First-principles data

With LDA, we obtain for TaMoSe4 (P-6m2) an electronic DOS in a window of about ±0.2 eV centered on the Fermi energy of 0.439 states/eV per atom.
Calculations on CoNiO4 (R-3m) (-1.5% uniaxial strain along [11-20]) with PBE+D3(BJ) yield an electronic DOS in a window of about ±0.2 eV centered on the Fermi energy of 0.395 states/eV per atom, a degree of spin polarisation around E$_F$ of -72.30 %, a maximum local spin moment of 0.741 μB, an elastic strain energy of 2.105 meV/atom and a σ$_{uniaxial}$ (tensile > 0) of -4.256 GPa.
With PBEsol, we obtain for orthorhombic NbPS (Immm) an electronic DOS in a window of about ±0.2 eV centered on the Fermi energy of 0.598 states/eV per atom.
With AM05, we obtain for cubic tungsten (W) (Im$\bar{3}$m) an electronic DOS in a window of about ±0.2 eV centered on the Fermi energy of 0.440 states/eV per atom and a Fermi-surface average of v$_F$ of 8.290 10⁵ m/s.
Calculations on tetragonal cadmium lanthanum tantalum nitride Cd$_2$LaTaN$_4$ (I$\bar{4}$m2) (at 12 GPa) with PBEsol yield an electronic DOS in a window of about ±0.2 eV centered on the Fermi energy of 0.070 states/eV per atom.
With PBE, we obtain for rhombohedral tantalum molybdenum zinc germanide Ta$_3$Mo$_3$ZnGe (R3) (+2.4% uniaxial strain along [0001]) an electronic DOS in a window of about ±0.2 eV centered on the Fermi energy of 0.827 states/eV per atom, an elastic strain energy of 5.759 meV/atom and a σ$_{uniaxial}$ (tensile > 0) of 4.694 GPa.
Calculations on tetragonal HgSnSeTe (P4/mmm) with PBE yield an electronic DOS in a window of about ±0.2 eV centered on the Fermi energy of 0.381 states/eV per atom and a Fermi-surface average of v$_F$ of 6.312 10⁵ m/s.
With PBEsol, we obtain for a 2D sheet of MoReS$_3$Se (+1% biaxial strain in its plane) an electronic DOS in a window of about ±0.2 eV centered on the Fermi energy of 0.597 states/eV per atom, an elastic strain energy of 2.193 meV/atom and an avg. in-plane σ$_{2D}$ (tension > 0) of 1.137 N/m.
Calculations on monoclinic Ag$_2$In intermetallic (Cm) (+2.4% biaxial strain in the (001) plane, other dimensions held) with r²SCAN yield an electronic DOS in a window of about ±0.2 eV centered on the Fermi energy of 0.238 states/eV per atom, an elastic strain energy of 11.71 meV/atom and a ⟨σ$_∥$⟩ (tension positive) of 3.777 GPa.
With rev-vdW-DF2, we obtain for monoclinic hafnium titanium niobium silicide HfTiNb$_2$Si$_4$ (Pm) (+1.5% biaxial strain in the (100) plane) an electronic DOS in a window of about ±0.2 eV centered on the Fermi energy of 0.515 states/eV per atom.
With PBEsol, we obtain for tetragonal Mn$_3$Ag$_2$Al$_5$ intermetallic (P4/mmm) an electronic DOS in a window of about ±0.2 eV centered on the Fermi energy of 0.447 states/eV per atom, a degree of spin polarisation around E$_F$ of -27.06 % and a maximum local spin moment of 2.129 μB.
With PBE, we obtain for tetragonal tungsten digermanide (WGe$_2$) (I4/mmm) (+1% biaxial strain in the (100) plane) an electronic DOS in a window of about ±0.2 eV centered on the Fermi energy of 0.315 states/eV per atom, a Fermi-surface average of v$_F$ of 4.680 10⁵ m/s, an elastic strain energy of 3.259 meV/atom and a ⟨σ$_∥$⟩ (tension positive) of 3.333 GPa.
Calculations on Sc2CO (P-6m2) with r²SCAN yield an electronic DOS in a window of about ±0.2 eV centered on the Fermi energy of 0.029 states/eV per atom.
Calculations on rhombohedral Hf$_3$Mo$_3$Sn$_2$ intermetallic (R32) (-1.2% biaxial strain in the (11-20) plane) with PBEsol yield an electronic DOS in a window of about ±0.2 eV centered on the Fermi energy of 0.929 states/eV per atom, an elastic strain energy of 3.943 meV/atom and a ⟨σ$_∥$⟩ (tension positive) of -3.009 GPa.
Calculations on orthorhombic CaAg intermetallic (Cmcm) (+1% biaxial strain in the (001) plane) with r²SCAN yield an electronic DOS in a window of about ±0.2 eV centered on the Fermi energy of 0.565 states/eV per atom, a Fermi-surface average of v$_F$ of 5.807 10⁵ m/s, an elastic strain energy of 0.781 meV/atom and a ⟨σ$_∥$⟩ (tension positive) of 0.539 GPa.
Calculations on monoclinic Cu$_7$In$_3$ intermetallic (C2) (+2% uniaxial strain along [010]) with PBEsol yield an electronic DOS in a window of about ±0.2 eV centered on the Fermi energy of 0.264 states/eV per atom.
Calculations on rhombohedral Cr$_2$OSe (R$\bar{3}$m) with PBE+U yield an electronic DOS in a window of about ±0.2 eV centered on the Fermi energy of 0.365 states/eV per atom, a Fermi-surface average of v$_F$ of 3.066 10⁵ m/s, a degree of spin polarisation around E$_F$ of 99.99 % and a maximum local spin moment of 3.859 μB.
With PBEsol, we obtain for orthorhombic Ba$_2$AuSbSe$_4$ (Pmmm) an electronic DOS in a window of about ±0.2 eV centered on the Fermi energy of 0.200 states/eV per atom.
With WC, we obtain for Ru2CoRh (Pmm2) (remark: not the ground state) an electronic DOS in a window of about ±0.2 eV centered on the Fermi energy of 1.179 states/eV per atom, a Fermi-surface average of v$_F$ of 3.428 10⁵ m/s, a degree of spin polarisation around E$_F$ of 5.09 % and a maximum local spin moment of 0.902 μB.
Calculations on TaRuCoAl (P4mm) (at 2 GPa) with PBEsol yield an electronic DOS in a window of about ±0.2 eV centered on the Fermi energy of 0.568 states/eV per atom and a Fermi-surface average of v$_F$ of 3.319 10⁵ m/s.
Calculations on TiVMnFe (P4mm) (at 10 GPa) with LAK (remark: doubtful: the average over energy may be far from the value at the Fermi level itself, and can even change the other way) yield an electronic DOS in a window of about ±0.2 eV centered on the Fermi energy of 0.203 states/eV per atom.
Calculations on LaBiFe2O6 (R32) (at 7.5 GPa) with PBE yield an electronic DOS in a window of about ±0.2 eV centered on the Fermi energy of 0.599 states/eV per atom, a degree of spin polarisation around E$_F$ of -60.18 % and a maximum local spin moment of 2.409 μB.
With PBE, we obtain for monoclinic Si$_2$Ge$_2$C (Cm) (remark: doubtful) an electronic DOS in a window of about ±0.2 eV centered on the Fermi energy of 0.072 states/eV per atom.
Calculations on B2 CoFe (Pm$\bar{3}$m) with r2SCAN+rVV10 yield an electronic DOS in a window of about ±0.2 eV centered on the Fermi energy of 0.348 states/eV per atom, a Fermi-surface average of v$_F$ of 6.590 10⁵ m/s, a degree of spin polarisation around E$_F$ of -25.32 % and a maximum local spin moment of 3.019 μB. Experiment gives it an ordered moment of 3 μB (CuZn type, for Fe, ordered state).
With r²SCAN, we obtain for NiAs-type titanium arsenide (P6$_3$/mmc) an electronic DOS in a window of about ±0.2 eV centered on the Fermi energy of 0.753 states/eV per atom and a Fermi-surface average of v$_F$ of 3.162 10⁵ m/s.
With r2SCAN+rVV10, we obtain for β-Bi$_2$Pd an electronic DOS in a window of about ±0.2 eV centered on the Fermi energy of 0.417 states/eV per atom, a Fermi-surface average of v$_F$ of 8.827 10⁵ m/s, a VRH shear modulus G of 16.45 GPa, a VRH Young's modulus of 45.24 GPa, a single-crystal elastic constant C11 of 96.52 GPa and a single-crystal elastic constant C12 of 59.79 GPa.
Calculations on rhombohedral strontium subnitride (Sr$_2$N) (R$\bar{3}$m) (on the lattice of Ba2N) with PBE+D3(BJ) yield an electronic DOS in a window of about ±0.2 eV centered on the Fermi energy of 0.328 states/eV per atom and a Fermi-surface average of v$_F$ of 4.737 10⁵ m/s.
With LDA, we obtain for NbHfO4 (P-4m2, tetragonal) an electronic DOS in a window of about ±0.2 eV centered on the Fermi energy of 0.656 states/eV per atom.
Calculations on tetragonal SnGaSbS$_4$ (I$\bar{4}$m2) with LDA yield an electronic DOS in a window of about ±0.2 eV centered on the Fermi energy of 0.245 states/eV per atom.
With LDA, we obtain for α-tungsten carbide (+3% biaxial strain in the (0001) plane, other dimensions held) an electronic DOS in a window of about ±0.2 eV centered on the Fermi energy of 0.173 states/eV per atom and a Fermi-surface average of v$_F$ of 4.872 10⁵ m/s.
Calculations on orthorhombic Ge$_7$Sn (Amm2) with PBEsol (remark: doubtful) yield an electronic DOS in a window of about ±0.2 eV centered on the Fermi energy of 0.044 states/eV per atom.
Calculations on zinc-blende gallium bismuthide with SCAN yield an electronic DOS in a window of about ±0.2 eV centered on the Fermi energy of 0.106 states/eV per atom.